First-principles data

- zinc oxide (ZnO), Y_{Zn}, charge +1, atom: O with 4 Zn at 2.00 to 2.06 Å and 1 Y at 2.97 Å, 3.0 Å from the defect: HSE06 ΔSCF on r²SCAN geometries (remark: such values missed their lab check) O 1s core-level shift relative to the perfect crystal 0.60 eV
- aqueous conversion of [VF(H2O)5]²⁺ (octahedral, triplet) to [VF(H2O)6]²⁺ (capped trigonal prismatic, triplet), balanced with H2O(l): PBE0-D3(BJ)/SMD//B3LYP-D4 with no outer waters (remark: not checked against measurements) standard Gibbs energy change (ΔG°, 25 °C) 39.9 kJ/mol
- monoclinic HfO2 in P2_1/c, #14, H_{i}–F_{O} pair, at the O site with 3 Hf neighbors (average distance 2.08 Å), spin moment 1 μB in the +1 charge state and 0 μB in the 0 charge state, with the 0 charge state in a metastable structure: DD-r²SCAN (remark: one charge is never the lowest (negative U)) mass-weighted structural difference ΔQ = (Σ m_i ΔR_i²)^½ between charge states +1 and 0 2.26 amu^½ Å, peak atomic displacement for the +1/0 charge-state pair 0.12 Å
- brookite TiO2 with 2 Y substituting for Ti and 1 O vacancy per 8 formula units, lowest-energy configuration in the search, zero-stress geometry, symmetry P-1: HSE06 on r²SCAN+rVV10 geometries (remark: not checked against measurements; the brookite cell is partly reconstructed; the brookite cell's phonons weren't tested) calculated band-gap energy 4.27 eV